DFT results

Crystal & Symmetry & Case & Theory & Remark & Average electron effective mass [m_0] \\
\hline
rhombohedral SrMg₂P₂O₈ & R3̄, rhombohedral & - & mBJ & - & 0.51 \\
tetragonal ordered ZrGe₀.₅Si₀.₅O₄ & I4̄, tetragonal & - & r2SCAN & doubtful & 2.11 \\
C4H9N5 & C2/c & -1.5% biaxial strain in the (001) plane, other dimensions held & SG4 & - & 4.42 \\
trigonal CdGeTeO₆ & P3̄1c, trigonal & - & MS0 & - & 0.27 \\